First-principles data

* amorphous SiO2 between W(110) electrodes with 1.8 more O per nm², Si atom (bonded to 4 O at 1.59 to 1.66 Å; 3.0 Å into the amorphous SiO2 from the electrode's outer plane) in a stack: r2SCAN ΔSCF (remark: atoms' shifts narrowly missed their lab check; one small model of the interface; the stack has a lower, rebuilt form; the oxide's binding energies are probably too high) core-level Si 2p binding energy (from the Fermi level, calibrated to one measured line) 103.45 eV
* nitrided SiO2 on Si0.75Ge0.25(110) strained to Si, mean line of the regular Si atoms inside the Si0.75Ge0.25 in a stack: HSE06 ΔSCF (remark: one small model of the interface) core-level Si 2p binding energy (from the valence band maximum of Si0.75Ge0.25, calibrated to one measured line) 99.38 eV
* Al0.25Ga0.75N with SiO2 films on its polar faces, mean line of the regular Si atoms inside the amorphous SiO2 in a stack: r2SCAN ΔSCF on HSE06 geometries (remark: one small model of the interface) core-level Si 2p binding energy (from the valence band maximum of Al0.25Ga0.75N, calibrated to one measured line) 101.11 eV
* SiO2 on (1-100) 4H-SiC, mean line of the regular Si atoms inside the amorphous SiO2 in a stack: PBEsol ΔSCF on HSE06 geometries (remark: one small model of the interface; includes this model's interface dipole) core-level Si 2p binding energy (from the valence band maximum of 4H-SiC, calibrated to one measured line) 102.30 eV
* TiN(001)/a-SiO2/TiN(001) stack with 1.7 extra O atoms per nm², Si atom (bonded to 3 O at 1.62 to 1.69 Å and 1 N at 1.74 Å; 2.3 Å into the amorphous SiO2 from the electrode's outer plane) in a stack: PBEsol ΔSCF on r2SCAN geometries (remark: atoms' shifts narrowly missed their lab check; one small model of the interface; the oxide's binding energies are probably too high) core-level Si 2p binding energy (from the Fermi level, calibrated to one measured line) 102.69 eV
* HfO2/SiO2/strained-Si0.5Ge0.5(001) stack (Si in-plane lattice parameter), mean line of the regular Si atoms inside the amorphous SiO2 on the channel's lower face in a stack: PBEsol ΔSCF on HSE06 geometries (remark: one small model of the interface; the alloy is an ordered stand-in; includes this model's interface dipole) core-level Si 2p binding energy (from the valence band maximum of Si0.5Ge0.5, calibrated to one measured line) 103.63 eV
* HfO2/SiO2 on Si0.75Ge0.25(001) strained to Si, mean line of the regular Si atoms inside the amorphous SiO2 on the channel's lower face in a stack: PBEsol ΔSCF on HSE06 geometries (remark: one small model of the interface; the alloy is an ordered stand-in; includes this model's interface dipole) core-level Si 2p binding energy (from the valence band maximum of Si0.75Ge0.25, calibrated to one measured line) 103.44 eV
* HfO2 on Si(001) with a nitrided SiO2 interfacial layer, mean line of the regular Si atoms inside the amorphous SiO2 on the channel's upper face in a stack: r2SCAN ΔSCF on HSE06 geometries (remark: one small model of the interface; includes this model's interface dipole) core-level Si 2p binding energy (from the valence band maximum of Si, calibrated to one measured line) 103.01 eV